{"compound": "methylated amorphous SiO₂ with 2.8 Si-CH₃/nm² and 1.4 OH/nm² (model of SiOCH)", "system": "reaction O-H* + Cu(dmap)2 → O-Cu(dmap)* + Hdmap (Cu(dmap)2 = bis(1-dimethylamino-2-propoxo)copper) at a full inhibitor layer of (dimethylamino)trimethylsilane (bound by SiMe3(NMe2) + H* → SiC3H9* + C2H7N; 0.7 per nm²), 1.45 nm² supercell, gas pressure 10 Pa", "method": "transition-state theory on HSE06-D3(BJ)//r2SCAN+rVV10", "remark": "not checked against measurements; one patch of a glass that a learned potential made; the slab may have a lower form; with estimated vibrations", "Arrhenius activation energy referenced to the adsorbed state at 250 °C [eV]": 0.59, "log10 of the rate constant from the adsorbed state in s⁻¹ at 250 °C": 6.7, "log10(k_rev/s⁻¹) at 250 °C": 10.5, "Ea for desorption of the gaseous product (Arrhenius, 250 °C) [eV]": 0.96, "log10(k_des/s⁻¹) of the gaseous product at 250 °C": 10.1, "log10 of the reactive sticking coefficient at 250 °C": -4.6}
{"compound": "NH/TiN(111) (1 ML, adsorbed at the next-layer N sites)", "system": "reaction Ru(dmbd)(CO)3 → Ru(dmbd)(CO)2* + CO (Ru(dmbd)(CO)3 = tricarbonyl(2,3-dimethylbutadiene)ruthenium), 0.93 nm² supercell, gas pressure 10 Pa", "method": "transition-state theory on r2SCAN+rVV10", "remark": "this method missed its lab check on sticking probabilities; the saddle may be that of another motion", "Arrhenius activation energy referenced to the adsorbed state at 250 °C [eV]": 1.62, "log10(A / s⁻¹) for the reaction from the adsorbed state at 250 °C": 14.4, "log10 of the rate constant from the adsorbed state in s⁻¹ at 250 °C": -1.2, "log10 of the reactive sticking coefficient at 250 °C": -13.9}
{"compound": "bare Cu(111)", "system": "reaction SiH3(NSi2H6) → SiH2(NSi2H6)* + H* at a full inhibitor layer of butanethiol (bound by BuSH → C4H9S* + ½ H2; 6.1 per nm²), 1.48 nm² cell, gas at 10 Pa", "method": "transition-state theory on r2SCAN+rVV10", "remark": "not checked against measurements; a surface atom is drawn up, over an unknown barrier; from a constrained structure, not a true saddle; with estimated vibrations", "Arrhenius activation energy referenced to the adsorbed state at 250 °C [eV]": 3.04, "log10(A / s⁻¹) for the reaction from the adsorbed state at 250 °C": 10.0, "log10 of the rate constant from the adsorbed state in s⁻¹ at 250 °C": -19.4, "log10 of the reactive sticking coefficient at 250 °C": -33.8}
{"compound": "amorphous HfO2 with 6.7 OH per nm²", "system": "reaction [C2H5S2]* + HfCl4 → Cl* + [C2H5S2]HfCl3 at a full inhibitor layer of 1,2-ethanedithiol (bound by ethanedithiol + OH* → C2H5S2* + H2O; 3.3 per nm²), 1.19 nm² cell, gas at 10 Pa", "method": "transition-state theory on ωB97M-V//r2SCAN+rVV10", "remark": "not checked against measurements; an unconfirmed saddle; one patch of a glass that a learned potential made; with estimated vibrations", "Arrhenius activation energy referenced to the adsorbed state at 250 °C [eV]": 0.52, "log10 of the rate constant from the adsorbed state in s⁻¹ at 250 °C": 8.1, "log10(k_rev/s⁻¹) at 250 °C": 6.5, "log10 of the reactive sticking coefficient at 250 °C": 0.0}